compound	symmetry	case	theory	remark	relative energy of the site with local hexagonal stacking 0.3 Å from the fault midplane on the cation-face side [eV]	E_site (hexagonal stacking, 2.2 Å from the fault midplane toward the anion face) [eV]	segregation energy in a cubic-stacked layer 2.8 Å from the fault centre towards the cation face [eV]
cubic AlN	F-43m	C on Al's site at the intrinsic stacking fault on (111), charge state +1, relative to its bulk site on the lower-energy side of the polar fault	PBEsol on rescaled r2SCAN geometries (VASP)	not checked against measurements; uncertain by about 0.02 eV from the potential step across the fault	0.153	0.384	0.015